We ran r2SCAN meta-GGA on Co2NiGa (P4/mmm) and found that its net magnetic moment μ is 0.83 μB/atom.
When tetragonal MnCo2Tl3 (P4/mmm) is calculated with DFT (PBEsol), the net magnetic moment μ is 0.79 μB/atom.
When Mn8P2Sb5As (Cm) is calculated with HSE06 hybrid DFT, the net magnetic moment μ is 1.57 μB/atom.
When monoclinic FeSCl (C2/m) is calculated with rev-vdW-DF2+SOC, the net magnetic moment μ is 0.35 μB/atom.
We ran mTASK on monoclinic K6Fe2O5 (Cm) and found that its net magnetic moment μ is 0.00 μB/atom.
When FeCo5Ga4 (P4/mmm) (+1.6% biaxial strain in the (100) plane, other dimensions held) is calculated with DFT (PBEsol), the net magnetic moment μ is 0.55 μB/atom.
When monoclinic Ca2Cu2Cr2TeS5 (Pm) is calculated with mBJ, the net magnetic moment μ is 0.50 μB/atom.
When rhombohedral GdCuO3 (R-3c) is calculated with PBEsol+U, the net magnetic moment μ is 1.40 μB/atom.